With GGA-PBEsol, we obtain for ZrMoSi4C6 (Pmm2) a lattice constant a of 3.152 Å, a lattice constant b of 3.174 Å, a lattice constant c of 13.92 Å, a density of 4.429 g/cm³ and a mean distance to the nearest neighbour of 1.929 Å. Calculations on NiGe4 (P3121) with r²SCAN yield a lattice constant a of 6.099 Å, a lattice constant c of 7.751 Å, a density of 6.966 g/cm³, a mean distance to the nearest neighbour of 2.474 Å, a shortest distance from Ge to its first shell of neighbours of 2.449 Å and a longest distance from Ge to its first shell of neighbours of 3.028 Å. Calculations on Ag4SiGeSe2Te4 (Cm) with r²SCAN yield a lattice constant a of 7.509 Å, a lattice constant b of 13.19 Å, a lattice constant c of 6.995 Å, a density of 5.756 g/cm³, a mean distance to the nearest neighbour of 2.532 Å and a β of the conventional cell of 90.80 °. With r²SCAN, we obtain for NbPt5Zn2 (I4/mmm) (under biaxial strain of -2% in the (001) plane) a lattice constant a of 3.886 Å, a lattice constant c of 15.64 Å, a density of 16.85 g/cm³, a mean distance to the nearest neighbour of 2.691 Å, a shortest distance from Zn to its first shell of neighbours of 2.672 Å and a longest distance from Zn to its first shell of neighbours of 2.765 Å. Calculations on Hf4ScGaN2 (P-6m2) (uniaxial [1-100] strain of +1%) with r²SCAN yield a lattice constant a of 3.244 Å, a lattice constant c of 14.60 Å, a density of 10.76 g/cm³, a mean distance to the nearest neighbour of 2.435 Å, a shortest distance from Hf to its first shell of neighbours of 2.218 Å and a longest distance from Hf to its first shell of neighbours of 2.287 Å. With GGA-PBEsol, we obtain for zinc blende SiC (under biaxial strain of +1% in the (111) plane) a lattice constant a of 4.382 Å, a density of 3.165 g/cm³, a mean distance to the nearest neighbour of 1.888 Å, a shortest distance from C to its first shell of neighbours of 1.888 Å, a longest distance from C to its first shell of neighbours of 1.901 Å and a strain normal to the (111) plane of -0.213 %. Experiment gives unstrained SiC (β, F-43m) a = 4.358 Å and a density of 3.2 g/cm³ (powder). With r²SCAN, we obtain for TaNbW6 (P4/mmm) (under biaxial strain of +1% in the (001) plane) a lattice constant a of 4.572 Å, a lattice constant c of 6.339 Å, a density of 17.25 g/cm³, a mean distance to the nearest neighbour of 2.781 Å, a shortest distance from W to its first shell of neighbours of 2.780 Å and a longest distance from W to its first shell of neighbours of 2.783 Å. With r²SCAN, we obtain for CaFe2BiO6 (R3) (antiferromagnetic order between adjacent (0001) planes) a lattice constant a of 5.471 Å, a lattice constant c of 13.28 Å, a density of 6.609 g/cm³ and a mean distance to the nearest neighbour of 2.009 Å. Calculations on Na3Mn2BiO6 (C2/m) (under an applied pressure of 5 GPa) with HSE06 yield a lattice constant a of 5.698 Å, a lattice constant b of 9.227 Å, a lattice constant c of 5.740 Å, a density of 5.721 g/cm³, a mean distance to the nearest neighbour of 2.048 Å and a shortest distance from Na to its first shell of neighbours of 2.218 Å. With r²SCAN, we obtain for Hf2Ti2C3 (C2/m) a lattice constant a of 10.70 Å, a lattice constant b of 3.221 Å, a lattice constant c of 5.430 Å, a density of 8.918 g/cm³, a mean distance to the nearest neighbour of 2.167 Å and a β of the conventional cell of 103.5 °. With HSE06+D3, we obtain for CSe2 (R-3c) (under an applied pressure of 1 GPa) a lattice constant a of 12.26 Å, a lattice constant c of 15.76 Å, a density of 3.300 g/cm³ and a mean distance to the nearest neighbour of 1.685 Å. With r²SCAN, we obtain for Ba2Ca2LiZn (Amm2) a lattice constant a of 4.606 Å, a lattice constant b of 4.476 Å, a lattice constant c of 23.92 Å, a density of 2.876 g/cm³ and a mean distance to the nearest neighbour of 3.181 Å. With GGA-PBEsol, we obtain for TeS (P1) a lattice constant a of 4.040 Å, a lattice constant c of 10.47 Å, a density of 5.129 g/cm³, a mean distance to the nearest neighbour of 2.384 Å and a longest distance from S to its first shell of neighbours of 2.542 Å. With r²SCAN, we obtain for Ni2Ag2In5Bi (P3m1) a lattice constant a of 4.545 Å, a lattice constant c of 11.84 Å, a density of 8.748 g/cm³, a mean distance to the nearest neighbour of 2.767 Å, a shortest distance from In to its first shell of neighbours of 2.637 Å and a longest distance from In to its first shell of neighbours of 3.485 Å. With r²SCAN+D3(BJ), we obtain for BiSnPS6 (R3) (under biaxial strain of -1.5% in the (0001) plane) a lattice constant a of 6.158 Å, a lattice constant c of 17.75 Å, a density of 4.710 g/cm³, a mean distance to the nearest neighbour of 2.339 Å, a shortest distance from S to its first shell of neighbours of 2.229 Å and a longest distance from S to its first shell of neighbours of 2.274 Å. With GGA-PBEsol, we obtain for FeCo4Pd2Pt3 (Pmm2) a lattice constant a of 2.650 Å, a lattice constant b of 3.675 Å, a lattice constant c of 13.27 Å, a density of 14.00 g/cm³, a mean distance to the nearest neighbour of 2.615 Å and a shortest distance from Fe to its first shell of neighbours of 2.631 Å. With r²SCAN, we obtain for In3Ga3P2As4 (P3m1) a lattice constant a of 4.102 Å, a lattice constant c of 20.33 Å, a density of 5.129 g/cm³, a mean distance to the nearest neighbour of 2.480 Å, a shortest distance from Ga to its first shell of neighbours of 2.369 Å and a longest distance from Ga to its first shell of neighbours of 2.499 Å. With r²SCAN, we obtain for ZrCuAl (Imma) (uniaxial [010] strain of -1.5%) a lattice constant a of 5.131 Å, a lattice constant b of 5.165 Å, a lattice constant c of 7.258 Å, a density of 6.276 g/cm³, a mean distance to the nearest neighbour of 2.715 Å and a shortest distance from Cu to its first shell of neighbours of 2.566 Å. With r²SCAN, we obtain for K2Li4SbAs (Pmm2) (under biaxial strain of +0.75% in the (001) plane) a lattice constant a of 4.628 Å, a lattice constant b of 6.948 Å, a lattice constant c of 6.360 Å, a density of 2.457 g/cm³, a mean distance to the nearest neighbour of 2.816 Å and a shortest distance from K to its first shell of neighbours of 3.381 Å. With HSE06, we obtain for CaCdPH (P63mc) (under biaxial strain of -1% in the (0001) plane) a lattice constant a of 4.206 Å, a lattice constant c of 9.903 Å, a density of 4.038 g/cm³, a mean distance to the nearest neighbour of 2.199 Å, a shortest distance from P to its first shell of neighbours of 2.563 Å and a longest distance from P to its first shell of neighbours of 2.563 Å. Calculations on Al2F3 (C2/m) with r²SCAN (remark: doubtful: two programs disagree under PBEsol) yield a lattice constant a of 13.65 Å. With HSE06, we obtain for RbLiGeF6 (P312) (under biaxial strain of +3% in the (11-20) plane) a lattice constant a of 5.283 Å, a lattice constant c of 6.262 Å, a density of 3.144 g/cm³, a mean distance to the nearest neighbour of 1.950 Å, a shortest distance from Li to its first shell of neighbours of 2.020 Å and a longest distance from Li to its first shell of neighbours of 2.098 Å. Calculations on Cr3FeCo4 (I4/mmm) (under biaxial strain of -1.5% in the (001) plane) with GGA-PBEsol (remark: doubtful) yield a lattice constant a of 3.408 Å, a lattice constant c of 14.10 Å, a density of 9.072 g/cm³, a mean distance to the nearest neighbour of 2.410 Å, a shortest distance from Cr to its first shell of neighbours of 2.410 Å and a longest distance from Cr to its first shell of neighbours of 2.478 Å. With r²SCAN, we obtain for HgZn4S2Te3 (R3m) (-0.5% biaxial strain in the (0001) plane) a lattice constant a of 4.158 Å, a lattice constant c of 51.88 Å, a density of 5.830 g/cm³, a mean distance to the nearest neighbour of 2.484 Å, a shortest distance from Hg to its first shell of neighbours of 2.755 Å and a longest distance from Hg to its first shell of neighbours of 2.768 Å.